Calculated properties

According to HSE06 on r²SCAN geometries, an O atom (bonded to 4 Zn at 1.95 to 2.09 Å) in non-crystalline In–Ga–Zn oxide with [In]:[Ga]:[Zn] = 1:3:6 (no defects, quench #5) (remark: such values missed their lab check; a learned potential made the glass) has a ¹⁷O quadrupolar coupling constant C_Q of 1.72 MHz.